Task: estimate the r²SCAN+rVV10 shifted to the HSE06 gap result for orthorhombic Sr2ZnBi2 [Cmc21].
Answer: refractive index extrapolated to infinite wavelength 3.64, ε_inf 13.3, index of refraction at 589 nm 4.31, optical birefringence (λ → ∞) 0.090, 589 nm birefringence 0.151 and lowest photon energy with direct absorption coefficient α_dir ≥ 1 μm⁻¹ 0.54 eV

Q: What does r²SCAN give for trigonal ZnRhF6 [P-31c]?
A: The effective mass of conduction electrons within the a–b plane is 23 m₀.

Task: estimate the r²SCAN result for FrBi2F7 [Cmmm].
Answer: cell volume per atom 19.9 Å³ per atom

Task: estimate the r²SCAN result for tetragonal RuAl3 [P42/mnm].
Answer: energy spacing of the two uppermost valence bands 0.00 eV

Task: estimate the r²SCAN result for VMo6 [R-3m].
Answer: average volume of vanadium atoms by Bader partitioning 10.8 Å³ and average volume of molybdenum atoms by Bader partitioning 16.0 Å³

Task: estimate the r²SCAN result for orthorhombic ordered Nb3W0.5Mo0.5 [Amm2].
Answer: absorption cross section per particle volume (C_abs/V) for a small sphere immersed in water, 400 to 700 nm 12 μm²/μm³ and absorption cross section per particle volume (C_abs/V) for a small sphere immersed in water, 700 to 1350 nm 4.3 μm²/μm³

Q: What does HSE give for orthorhombic SrZnOTe [P212121]?
A: The theoretical electronic band gap is 2.99 eV.

Q: What does r²SCAN give for tetragonal ruthenium sesquisilicide?
A: The formation energy relative to the convex hull is 27 meV/atom, the E_coh per atom is 5.92 eV atom⁻¹ and the D_calc is 6.92 g/cm^3.
When it is measured, the density is 6.96 g/cm³ (tetragonal, 300 K).

Q: What does r²SCAN give for NaCd(BF4)F2 [C2]?
A: The electric field gradient V_zz at B is 0.29 ×10²¹ V/m², the B quadrupolar asymmetry parameter η_Q is 0.73, the unsigned quadrupole coupling constant (QCC) of B is 0.287 MHz and the max. NQR freq. (B) is 0.156 MHz.

Task: estimate the r²SCAN result for monoclinic VFe4Ir [C2/m].
Answer: NN Fe–Fe separation 2.47 Å, NN V–Fe separation 2.55 Å and NN Fe–Ir separation 2.57 Å

Task: estimate the r²SCAN result for orthorhombic SrCaGaSn [Amm2] (remark: metallic, and in good metals electrons carry most of the heat).
Answer: bulk modulus divided by modulus of rigidity 1.33, longitudinal wave speed c_L 4.22 km/s, sound velocity v_T (shear mode) 2.58 km/s, average acoustic velocity 2.85 km/s, Debye temperature (Θ_D) 271 K and minimum lattice thermal conductivity κ_min 0.53 W/(m K)

Q: What does r²SCAN+SOC give for rhombohedral ordered Na0.625Li0.375Br [R-3m]?
A: The valence-band spin splitting is 0.00 meV, the valence-band spin-splitting constant is 0.00 eV Å, the CB spin splitting is 0.00 meV and the conduction band spin splitting parameter α_c is 0.00 eV Å.

Q: What does r²SCAN+U give for rhombohedral CdNiGa4O8 [R3m]?
A: The cell volume per atom is 10.8 Å³ per atom.

Task: estimate the r²SCAN result for ScRuCuIn [Pmmm].
Answer: formation energy from the elements -0.33 eV atom⁻¹

Q: What does r²SCAN give for monoclinic Mg5AgAl [C2/c]?
A: The absorption cross section per particle volume (C_abs/V) for a small sphere immersed in water, 400 to 700 nm is 6.8 μm²/μm³ and the absorption cross section per particle volume (C_abs/V) for a small sphere immersed in water, 700 to 1350 nm is 1.7 μm²/μm³.

Task: estimate the r²SCAN+rVV10 result for tetragonal Sr2Y4Sb3N2 [I4/mmm].
Answer: electric field gradient V_zz at Sr -5.67 ×10²¹ V/m², Sr quadrupolar asymmetry parameter η_Q 0.00, unsigned quadrupole coupling constant (QCC) of Sr 41.8 MHz, max. NQR freq. (Sr) 6.97 MHz, electric field gradient V_zz at Y -19.4 ×10²¹ V/m² and Y quadrupolar asymmetry parameter η_Q 0.03